Calculated properties

According to r²SCAN+rVV10, a C atom (in a molecule with no bond to the surface; bonded to 3 H and C; one of 6 alike) of intact adsorbed SiH2(NHtBu)2 on α-cristobalite SiO₂ (101) with silanol number α_OH = 4.9 nm⁻² (single silanols) (coverage 0.61 × 10¹⁴ cm⁻²) has a C–H bond length of 1.09 Å, a carbon–carbon bond length of 1.53 Å and a vertical offset Δz from the highest non-H atom of the pre-adsorption surface of 2.4 Å.